{"compound": "NbMo3", "space_group": "#123", "system": "titanium atom occupying a niobium lattice site (Ti_Nb), 1-in-8 replacement", "method": "HSE06", "substitution energy E_sub [eV]": -0.02}
{"compound": "4H-GeC", "space_group": "P63mc", "system": "neutral Ge vacancy (site 2 of 2), 32-atom cell", "method": "PBEsol", "remark": "doubtful", "total spin moment ms of the cell [Bohr magnetons]": 0.438, "maximum site-projected spin moment [Bohr magnetons]": 0.240}
{"compound": "AuCu3In", "space_group": "Imma", "system": "(001) surface, 12.7 Å film", "method": "PBEsol", "DOS near EF (about ±0.2 eV) [states/eV per atom]": 0.286}
{"compound": "FeSeS", "space_group": "#198", "method": "r2SCAN+rVV10", "electron effective mass m* [m_0]": 0.37}
{"compound": "ordered KSn2Se0.5S3.5", "space_group": "#1", "method": "LC-ωPBE", "remark": "doubtful: it includes the strain energy of another functional's geometry", "mixing enthalpy with respect to Cm KSn2Se4 and Cm KSn2S4 [meV atom⁻¹]": -0.717}
{"compound": "IrInO4(110)", "space_group": "#109", "system": "d_slab = 9.3 Å", "method": "PBEsol", "conduction band minimum below the vacuum level [eV]": 6.16}
{"compound": "NbPtPd4(100)", "space_group": "#65", "system": "d_slab = 3.9 Å", "method": "HSE06", "DOS near EF (about ±0.2 eV) [states/eV per atom]": 0.686}
{"compound": "Nb2V3Fe(10-10)", "space_group": "#194", "system": "d_slab = 4.3 Å", "method": "r2SCAN+rVV10", "workfunction [eV]": 4.21}
{"compound": "β-CeZnPO", "system": "neutral vacancy on the oxygen sublattice (V_O), pure-element reservoirs, 32-atom supercell", "method": "PBEsol", "ΔEf [eV]": 6.11}
{"compound": "BeZnS2(010)", "space_group": "#26", "system": "d_slab = 18.8 Å", "method": "r2SCAN+D3(BJ)", "remark": "doubtful: it includes the strain energy of another functional's geometry", "surface energy per unit area [J m⁻²]": 0.76}
{"compound": "Cr3Rh4", "space_group": "C2/m", "method": "PBEsol", "lattice parameter a [Å]": 8.324, "lattice parameter b [Å]": 3.655, "c-axis length [Å]": 5.870, "angle between the a and c axes of the conventional cell [°]": 97.71}
{"compound": "Rb2HOBr(010)", "space_group": "#11", "system": "d_slab = 11.0 Å", "method": "LDA", "remark": "doubtful: it includes the strain energy of another functional's geometry", "surface energy per unit area [J m⁻²]": 0.28}
{"compound": "YRuGa5", "space_group": "P4/mmm", "method": "LDA", "DOS near EF (about ±0.4 eV) [states/eV per atom]": 0.339}
{"compound": "In5GaSb6(100)", "space_group": "#5", "system": "d_slab = 13.7 Å", "method": "PBEsol", "surface energy per unit area [J m⁻²]": 0.45}
{"compound": "L10 NiPt", "system": "cadmium atom occupying a platinum lattice site (Cd_Pt), Cd doping level: 6.25%", "method": "PBEsol", "DOS near EF (about ±0.4 eV) [states/eV per atom]": 1.502}
{"compound": "HfPtSe2Te2", "space_group": "#164", "system": "neutral selenium antisite on the hafnium site (Se_Hf), 24-site supercell", "method": "OFR2", "remark": "doubtful", "DOS near EF (about ±0.4 eV) [states/eV per atom]": 0.225}